compound  case  method  remark  bonded As–H distance [Å]  interatomic distance of the As-Hf bond (adsorbate to substrate) [Å]  perpendicular height above the outermost heavy atom of the adsorbate-free substrate [Å]
aminated m-HfO2(001) surface with bridging NH2 and bridging OH coverages of 3.8 and 3.8 nm⁻², respectively  As atom (bonded to 3 H, and to Hf of the surface) of intact adsorbed AsH3, coverage 0.95 per nm²  r²SCAN+rVV10  the surface is metastable, as it has a lower form  1.51  3.16  1.6